Computed values

| Crystal | Space group | System | Method | Remark | Result |
|---|---|---|---|---|---|
| CsScMnBr₆(11-20) | P312 | 10.2 Å slab | DFT-r2SCAN | - | largest spin moment on one atom 4.595 μB |
| Zn₂Y₃InGe₂N₈ | C2 | - | DFT-PBEsol | - | hole mass (harmonic mean over directions) 2.646 m_e; median energy of the optical transitions 5.446 eV; energy of mixing from ZnY2GeN4 and ZnIn2GeN4 in the I-42m structure -3.595 meV/atom |
| AuGaBrI3 | P1 | - | rev-vdW-DF2 | - | lattice constant a 5.956 Å; lattice constant b 6.362 Å; lattice constant c 7.154 Å; density 5.492 g/cm³; mean distance to the nearest neighbour 2.533 Å; mean spacing of the layers 5.321 Å |
| Zr2NbCN2 | I4/mmm | - | TM | - | density of states within about 0.2 eV of the Fermi level 0.305 states/eV per atom |
| HfRh₆Sn | P4/mmm | Bi atom occupying a Sn lattice site, 1 in every 4 substituted | DFT-r2SCAN | - | substitution energy 0.96 eV |
| AlYO₃ | C2/m | - | DFT-HSE06 | - | mean distance from Y to its 3 nearest neighbours 2.207 Å |
| 1T-NbS₂ | - | Br atom occupying a S lattice site, 1 in every 18 substituted | rVV10 | - | substitution energy -0.57 eV |
| RhPt₃Pd₃ | R-3 | neutral Pd-on-Pt antisite defect, 28-atom supercell | DFT-r2SCAN | - | mean outward shift of the defect site's first shell of neighbours 0.000 Å; largest shift of a host atom 0.016 Å |
| W₂Mo₂STe₇ | P1 | Sb atom occupying a Te lattice site (site 6 of 7), 1 in every 14 substituted | DFT (LDA) | doubtful | net spin moment of the cell 0.333 μB; largest spin moment on one atom 0.091 μB |
| BaCu2Al | R-3m | (10-10) surface, 7.4 Å film | HSEsol | doubtful | density of states within about 0.2 eV of the Fermi level 0.406 states/eV per atom |
| Y₆Ge₂BiTe₃ | C2/m | neutral Bi-on-Te antisite defect (site 1 of 2), relative to the pure elements, supercell of 36 atoms | DFT-r2SCAN | - | defect formation energy 1.17 eV |
| LiBa₂CuP₂(11-20) | P-6m2 | 6.4 Å slab | DFT-HSE06 | - | ionization potential 3.24 eV |
| HfCuZn(11-20) | P-6m2 | 12.8 Å slab | r2SCAN+SOC | - | work function 4.53 eV |
| TiRuCoGe | F-43m | neutral Co vacancy, relative to the pure elements, supercell of 32 atoms | PET-OMat-S (machine-learned potential) | - | defect formation energy 0.49 eV |
| Ru₃Ir(11-20) | P-6m2 | 6.7 Å slab | vdW-DF-cx | - | work function 4.36 eV |
| Sc5Sn2Sb | I4/mcm | neutral Sb-on-Sn antisite, 32-atom cell | DFT-r2SCAN | - | mean outward shift of the defect site's first shell of neighbours -0.002 Å; largest shift of a host atom 0.039 Å |
| CsK3Sc4Te8 | Imm2 | - | DFT-HSE06 | - | calculated band gap 1.63 eV |
| BaAuZn₂Ga | Fmm2 | - | DFT-r2SCAN | - | calculated band gap 0.00 eV |
| Mo₃AsP₂ | R32 | - | DFT-r2SCAN | - | volume 15.0 Å³ per atom |
| Fe₂Co₂PtNi | P-3m1 | - | EAM (force field) | - | bulk modulus 215 GPa |
| Ti3Nb2Ru6Al | Pmm2 | neutral Nb vacancy (site 1 of 2), 24-atom cell | DFT-r2SCAN | - | mean outward shift of the defect site's first shell of neighbours 0.002 Å; largest shift of a host atom 0.105 Å |
| V₈Ir(110) | I4/mmm | 18.8 Å slab | r2SCAN+SOC | - | density of states within about 0.2 eV of the Fermi level 1.065 states/eV per atom |
| VPtS₄ | C2/m | - | r2SCAN+D3(BJ) | - | density of states within about 0.4 eV of the Fermi level 0.301 states/eV per atom; spin polarisation near the Fermi level 60.02 %; largest spin moment on one atom 1.162 μB |
| Ti₅NbIr₆(010) | Immm | 10.5 Å slab | HISS | - | work function 4.21 eV |